At the HSE06 level, the complex formed by a La dopant on a Hf site and a Nb dopant on a Hf site in monoclinic HfO2 (charge +2, spin 1, about C1 symmetry, nucleus: Nb with 7 O at 1.87 to 2.27 Å, part of the defect, 7.77 Å from the atom with the most spin) (remark: transition-metal guests' couplings missed their lab check) shows a ⁹³Nb principal hyperfine coupling constant of smallest magnitude of 0.12 MHz, a ⁹³Nb HFC principal value (middle in magnitude) of -0.16 MHz, a largest-magnitude ⁹³Nb A-tensor eigenvalue of -0.23 MHz and a core-polarisation (CP) term in the isotropic HFCC of niobium-93 of 0.00 MHz.
At the HSE06 level, Nb on Si's site in zinc-blende SiGe [F-43m] (an ordered alloy, charge 0, spin 1/2, about D2d symmetry, nucleus: Nb with 4 Ge at 2.54 Å, part of the defect and with the most spin) (remark: transition-metal guests' couplings missed their lab check; much of the isotropic part may be the PAW potential's error; the PAW potential put a test molecule's isotropic part far off; the orbital term is left out, and may be large) shows a ⁹³Nb principal hyperfine coupling constant of smallest magnitude of 21.7 MHz, a ⁹³Nb HFC principal value (middle in magnitude) of 21.7 MHz, a largest-magnitude ⁹³Nb A-tensor eigenvalue of -185 MHz and a core-polarisation (CP) term in the isotropic HFCC of niobium-93 of -37.3 MHz.
At the HSE06 level, a Nb dopant on a Ga site in monoclinic Ga2O3 (charge +1, spin 1/2, on the Ga site with 6 O at a mean 2.00 Å, about Cs symmetry, nucleus: Nb with 6 O at 1.97 to 2.14 Å, part of the defect and with the most spin) (remark: transition-metal guests' couplings missed their lab check; much of the isotropic part may be the PAW potential's error; the PAW potential put a test molecule's isotropic part far off; the orbital term is left out, and may be large) shows a ⁹³Nb principal hyperfine coupling constant of smallest magnitude of -21.0 MHz, a ⁹³Nb HFC principal value (middle in magnitude) of -70.2 MHz, a largest-magnitude ⁹³Nb A-tensor eigenvalue of -361 MHz and a core-polarisation (CP) term in the isotropic HFCC of niobium-93 of -48.9 MHz.